* Pr3NSe3 (Pnma): r2SCAN+rVV10 conduction-band density of states effective mass 0.62 m0, valence-band DOS effective mass 0.95 m0, closest approach in energy of the next band to the lowest conduction band in the vicinity of the CBM 0.24 eV, m*_e along the lightest axis 0.28 m0, heaviest principal electron mass 1.08 m0, absolute CBM offset between spin channels 0.00 eV